{"compound": "CH₃OH* → CH₂OH* + H* on Ru(0001) at an hfac precoverage of 1.3 nm⁻²", "system": "1.59 nm² cell, hfac: hexafluoroacetylacetonate", "method": "RPBE//rev-vdW-DF2", "remark": "any barrier to entering the layer is left out", "ETS relative to the gas-phase reactant [eV]": 0.66}